Calculated properties

Formula, System, Method, Remark, Result
gas-phase reaction Mg(OtBu)2 + NH3 → Mg(NH2)(OtBu) + tBuOH, -, r2SCAN-D4//PBE0-D3(BJ), not checked against measurements, ΔH(298 K) of reaction 61.6 kJ/mol
"(Zn, Ta)-codoped w-GaN with Zn on 16.7% and Ta on 8.33% of cation sites", "cell relaxed to zero stress, single Ga₃₆Zn₈Ta₄N₄₈ SQS, all units switched together via the layered hexagonal phase", HSE06 on r2SCAN+rVV10 geometries, -, calculated band-gap energy (at the transition state) 2.4 eV
gas-phase formation of Ir(SiH₃)(CO)₄ and H₂ from IrH(CO)₄ and SiH₄ by silylation, -, transition-state theory with Eckart tunneling on r2SCAN-D4//ωB97X-D3(BJ), not checked against measurements, decadic logarithm of the reaction rate constant in cm³ per molecule per second at 100 °C in the high-pressure limit -43.4; decadic logarithm of the reaction rate constant in cm³ per molecule per second at 200 °C in the high-pressure limit -37.1; decadic logarithm of the reaction rate constant in cm³ per molecule per second at 300 °C in the high-pressure limit -32.9; decadic logarithm of the reaction rate constant in cm³ per molecule per second at 400 °C in the high-pressure limit -29.9
"amorphous mixed oxide of indium, gallium and zinc in the atomic proportions 1:3:6", "O atom (bonded to 1 Ga and 3 Zn; 3.17 Å from the defect) at an O vacancy holding two H (charge +2; as one H on metal and a hydroxyl; the missing O was bonded to 1 Ga and 3 Zn; nearest metals Ga at 1.8 Å, Zn at 2.1 Å, Zn at 2.3 Å, Zn at 2.8 Å and Zn at 3.3 Å)", r²SCAN, such values missed their lab check; a learned potential made the glass; the structure isn't a minimum in HSE06, ¹⁷O C_Q -2.71 MHz; electric-field-gradient (EFG) asymmetry η 0.75